Computed values

crystal  space group  system  functional  result
Cr3Si4 (110)  I4/mmm, No. 139  6.4 Å thick layer  r2SCAN+rVV10  DOS near EF (about ±0.2 eV) 0.471 states/eV per atom
TiCo (100)  Pnma, No. 62  7.8 Å thick layer  DFT (PBEsol)  vacuum work function 3.4 eV